Simulation summary

According to r2SCAN on r2SCAN+rVV10 geometries, the adsorbed product of the step O-AlCl2* + H2O → O-AlCl(OH)* + HCl (earlier: AlCl3 monomer binds at O-H and loses Cl as HCl) on α-cristobalite SiO$_2$(101) surface with 4.9 single silanol groups per nm² (at a coverage of 0.61/nm²) (remark: the product may have lower forms) has an adsorbate-induced vacuum level shift relative to the adsorbate-free surface of 0.03 eV. According to DFT (PBEsol), C at the asymmetric 70° grain boundary (10 -6 -4 1)/(8 -6 -2 -9) in hcp Ru (lowest arrangement found, 1.99 solute atoms per nm²) (remark: not checked against measurements; the solute changed the boundary's structure; a lower structure may exist) has an E$_{seg}$ relative to the most stable site in bulk Ru, averaged per solute atom (negative if bound) of -1.62 eV. At the r2SCAN meta-GGA level, an O atom (bonded to 1 In, 1 Ga and 2 Zn; 3.64 Å from the defect) at an O vacancy holding two H (charge 0; as two H on metals; the missing O was bonded to 2 In, 1 Ga and 1 Zn; nearest metals Zn at 2.0 Å, Ga at 2.4 Å, In at 2.5 Å, In at 2.5 Å and Ga at 3.3 Å) in low-density non-crystalline InGaZnO$_4$ (mass density 4.75 g/cm³) (remark: not checked against measurements; a learned potential made the glass; with the core hole its sign may differ) shows an initial-state contribution to the O 1s binding energy shift from the average over O atoms in the defect-free film of 0.13 eV and a defect-induced initial-state shift in the O 1s binding energy of the same atom of 0.11 eV.